{"formula": "monoclinic ZrO2", "sg": "P21/c", "case": "N on O's site next to N on O's site, charge +1, spin 1/2, on the O site with 3 Zr at a mean 2.09 Å and the O site with 3 Zr at a mean 2.09 Å, about C1 symmetry, nucleus: N with 1 N at 1.35 Å and 3 Zr at 2.21 to 2.22 Å, part of the defect, 1.35 Å from the atom with the most spin", "xc": "DD-PBE0 on HSE06 geometries", "remark": "the sign means little, as η is near 1", "quadrupole coupling eQVzz/h of ¹⁴N [MHz]": 3.12}
{"formula": "tetragonal SnO", "case": "vacant O site (VO), spin magnetic moments of 1 and 0 μB in charge states +1 and 0, respectively", "xc": "HISS", "remark": "one charge is never the lowest (negative U); such values missed their lab check", "vertical emission energy if radiative (electron capture at charge +1) [eV]": 0.13, "vertical photoionization energy (hole release from charge +1) [eV]": 0.82}
{"formula": "iridium interstitial in amorphous GeSe₂", "case": "defect charge +2, E_F at mid-gap, mean over cells (lowest-energy site in each)", "xc": "HSE06 on r2SCAN geometries", "remark": "not checked against measurements; a learned potential made the glass; the guest binds to a flaw of the glass in some cells", "solution energy (against a free Ir atom) [eV]": -6.06}
{"formula": "single Ta atom adsorbed on Mo(110) at a biaxial strain of −1.5%", "xc": "r2SCAN+rVV10", "remark": "this method missed its lab check on metal adatoms", "adsorption energy from the free atom (negative if bound) [eV]": -7.016}
{"formula": "GaAs(110) clean surface", "case": "reaction H2S(g) → SH* + H* (dissociative adsorption; SH goes to the Ga atom and H to the As atom) at two top atoms that face each other across a trough (bare Ga and bare As), 1.35 nm² simulation cell", "xc": "ωB97M-V//r2SCAN+rVV10", "remark": "not checked against measurements", "adsorption energy before reaction (negative if bound) [eV]": -0.76, "reaction energy (from the separated reactants to the product) [eV]": -0.62}
{"formula": "Si on Ga's site with added H near the interface of Al2O3 on cation-terminated In0.5Ga0.5As(001)", "case": "3.7 Å into the In0.5Ga0.5As from interface 1, the upper cation-terminated (001) face of In0.5Ga0.5As against Al2O3", "xc": "HSE06", "remark": "one site in one model", "net spin moment (charge state 0) [μB]": 0.00}
{"formula": "adsorbate-free Ni(111)", "case": "band of the antisymmetric Mo-O stretch of O bonded to Mo and Ni (one mode per cell) at the reacting site after the step MoO2Cl2 → MoO2Cl* + Cl*, slab model with a cell area of 0.8 nm²", "xc": "r2SCAN+rVV10", "remark": "not checked against measurements; the product may have lower forms", "infrared intensity (per cell, field normal to the surface) [km/mol]": 0.1}
{"formula": "monolayer MoS2, with one top S in 16 missing", "case": "reaction ZnEt2 → ZnEt* + Et* (dissociative adsorption), 1.40 nm² simulation cell", "xc": "transition-state theory on HSE06-D3(BJ)//r2SCAN+rVV10", "remark": "r2SCAN+rVV10 missed its lab check on barriers", "log10 of the rate constant of crossing the barrier in s⁻¹ (from the adsorbed state, 100 °C)": 1.0, "log10 of the rate constant of crossing the barrier in s⁻¹ (from the adsorbed state, 200 °C)": 3.5, "log10 of the rate constant of crossing the barrier in s⁻¹ (from the adsorbed state, 300 °C)": 5.1, "log10 of the rate constant of crossing the barrier in s⁻¹ (from the adsorbed state, 400 °C)": 6.3}
{"formula": "Ga₂O₃ (amorphous)", "case": "one triplet O2 molecule", "xc": "r2SCAN+rVV10", "remark": "not checked against measurements; a learned potential made the glass; the search can miss sites where the gas takes an electron or reacts", "solution energy at the lowest site (from the free gas, negative if bound, median over 5 cells) [eV]": 0.57, "solution energy at the lowest site with zero-point energy (from the free gas, negative if bound, median over 5 cells) [eV]": 0.62}
{"formula": "amorphous 2:1:2 indium-gallium-zinc oxide", "case": "28 Zn atoms, defect-free, melt-quenched sample 5", "xc": "HSE06 on r2SCAN geometries", "remark": "such values missed their lab check; a learned potential made the glass", "mean size of the quadrupole coupling C_Q of ⁶⁷Zn (over all) [MHz]": 21.4, "mean size of the quadrupole coupling C_Q of ⁶⁷Zn (over the 23 bonded to 4 O) [MHz]": 22.9, "mean size of the quadrupole coupling C_Q of ⁶⁷Zn (over the 5 bonded to 5 O) [MHz]": 14.4}
{"formula": "a 6-layer stack of WS2 in AbA CaC AbA BcB AbA BcB stacking", "case": "sites lettered from the bottom, anions in capitals", "xc": "HSE06 on r2SCAN+rVV10 geometries", "remark": "not checked against measurements", "share of the conduction band minimum on layer 5 from the bottom [%]": 0.00, "share of the conduction band minimum on layer 6 from the bottom [%]": 0.00}
{"formula": "interstitial O in amorphous In-Ga-Zn oxide (In:Ga:Zn = 2:3:1)", "case": "mean over sites", "xc": "r2SCAN + transition-state theory", "remark": "a learned potential made the glass; not checked against measurements; it may sooner change its charge at some sites; a lower hop is often missed", "log10 of the lowest-barrier hop's rate per second (charge -2, the spare oxide ion moves on, at 100 °C)": 1.4, "log10 of the lowest-barrier hop's rate per second (charge -2, the spare oxide ion moves on, at 250 °C)": 4.7, "log10 of the lowest-barrier hop's rate per second (charge -2, the spare oxide ion moves on, at 400 °C)": 6.5}
{"formula": "HfZrO4", "sg": "P-1", "case": "As on O's site, an ordered alloy, on the 2i site with 1 Hf + 2 Zr + 1 O neighbours at a mean 2.20 Å", "xc": "HSE06", "remark": "a further charge may be stable; not checked against measurements", "highest stable charge [e]": 7}
{"formula": "a-In-Ga-O (cation ratio In:Ga = 1:1)", "case": "Ga atom (with a share of the trapped electrons; neighbours O at 1.88, 1.90 and 1.94 Å; nearest metal In at 2.86 Å; 1.31 Å from the defect) at an O vacancy (charge 0; the missing O was bonded to 2 In and 2 Ga; nearest metals Ga at 1.3 Å, In at 1.9 Å, In at 2.2 Å, Ga at 2.6 Å and Ga at 3.6 Å)", "xc": "r2SCAN", "remark": "a learned potential made the glass", "gain of s electrons in the atom's sphere (relative to the same atom without the defect)": 0.11}
{"formula": "cubic Ru1 Ti1", "sg": "Pm-3m", "case": "interstitial F diffusion, highest saddle point along the three-dimensional migration path, F adjacent to 2 Ti and 3 Ru", "xc": "r2SCAN", "remark": "rough, from a coarse k-mesh", "relaxation volume [Å³]": 13.6}
{"formula": "near-interface oxygen interstitial in SiO₂/4H-SiC(11-20)", "case": "d = 0.4 Å into a-SiO₂ (interface 2), coordination 1 C + 2 Si for charge 0 and 2 Si for charge -2", "xc": "r2SCAN", "remark": "one site in one model; shallow levels aren't counted; its rebonding leaves an atom further out short of a bond; its depth differs with its charge", "stable charge with the Fermi level at the VBM of 4H-SiC [e]": 0.00, "stable charge with the Fermi level at the CBM of 4H-SiC [e]": -2}
{"formula": "polar orthorhombic (Pca21) HfO2 with Sc on 6.25% of the cation sites and compensating vacancies on 1.56% of the O sites", "case": "(111) film at 0% biaxial strain, one quasi-random Hf30Sc2O63 cell, uniform polarization reversal with the polar and spacer layers swapping roles", "xc": "PBEsol", "remark": "not checked against measurements", "switching barrier [meV per formula unit]": 65.3, "energy of the reversed state relative to the start, with the dopants left in place [meV per formula unit]": 12.8, "spontaneous polarization (half the charge switched along c) [μC/cm²]": 50.8}
{"formula": "Ti2AlN", "sg": "P63/mmc", "case": "Ge migration by the vacancy mechanism, on Al's site, paired with a vacancy of Al", "xc": "r2SCAN", "magnetic moment of Ge (at the transition state) [μB]": 0, "relaxation volume (at the transition state) [Å³]": -0.2, "shortest Ge-Ti distance (at the transition state) [Å]": 2.77, "shortest Ge-Al distance (at the transition state) [Å]": 2.99}
{"formula": "amorphous 1:2:1 indium-gallium-zinc oxide", "case": "Zn atom (with a share of the trapped electrons; neighbours O at 2.02, 2.06 and 2.14 Å; nearest metal In at 2.59 Å; 3.03 Å from the defect) at an O vacancy holding one H (charge -1; as H on metal; the missing O was bonded to 1 In, 1 Ga and 1 Zn; nearest metals Ga at 1.8 Å, Zn at 2.1 Å, In at 2.6 Å, Zn at 3.0 Å and Ga at 3.2 Å)", "xc": "r2SCAN", "remark": "such values missed their lab check; a learned potential made the glass; it may ionize in a larger cell; metals trap two of the electrons, and in HSE06 such forms are almost never as stable as charge +1", "quadrupole coupling C_Q of ⁶⁷Zn [MHz]": -15.5, "field-gradient asymmetry η": 0.86}
{"formula": "(111)-oriented silicon with H termination (1 H per surface Si)", "case": "reaction Si-H* + SiH(NMe2)3 → Si-SiH(NMe2)2* + HNMe2 (ligand exchange on a hydrogen-ended surface), computational cell spanning 1.15 nm^2", "xc": "r2SCAN+rVV10", "remark": "the saddle covers only part of the step; so low a frequency is only rough", "lower bound on the transition state's imaginary frequency [cm-1]": 77}
{"formula": "hexagonal Al1 C1 Ti2", "sg": "P6₃/mmc", "case": "vacancy-mediated migration of Y, Al-site substitutional–vacancy pair, vacancy also on the Al site", "xc": "RPBE on r2SCAN geometries", "remark": "the same calculation in r2SCAN missed its lab check", "activation energy of diffusion at a fixed vacancy concentration [eV]": 0.83}
{"formula": "interstitial O near the Al₂O₃/Al₀.₂₅Ga₀.₇₅N(0001) interface", "case": "d = 3.8 Å into a-Al₂O₃ from interface 1 (Al₀.₂₅Ga₀.₇₅N Ga face (0001) / Al₂O₃), 2×Al + 1×O in the 0 state, 3×Al in the -2 state", "xc": "HISS", "remark": "one site in one model; shallow levels aren't counted", "stable charge with the Fermi level at the VBM of Al0.25Ga0.75N [e]": 0.00, "stable charge with the Fermi level at the CBM of Al0.25Ga0.75N [e]": -2}
{"formula": "CH₃OH* → CH₃O* + H* on acac-precovered Ru(0001) (2.5 acac/nm²)", "case": "1.59 nm² cell, acac: acetylacetonate", "xc": "harmonic transition-state theory on optB88-vdW//rev-vdW-DF2", "remark": "the same calculation in rev-vdW-DF2 missed its lab check on clean surfaces' barriers; any barrier to entering the layer is left out", "log10 of the reaction probability per collision from the gas (300 °C, if the layer doesn't block it)": -1.2}
{"formula": "interstitial O near the interface of amorphous Al2O3 on amorphous InGa3Zn2O8", "case": "0.8 Å into the amorphous InGa3Zn2O8 from interface 1, bonded to 1 O + 1 Zn at charge +1, bonded to 1 Al + 1 Ga + 1 Zn at charge -2, Fermi level at the VBM of amorphous InGa3Zn2O8, against O2 molecules", "xc": "HSE06", "remark": "one site in one model; includes a wider rearrangement of the stack; the defect moves or rebonds away from this site; not converged with the cell's size; its depth differs with its charge; not checked against measurements", "formation energy (charge -2) [eV]": 5.15}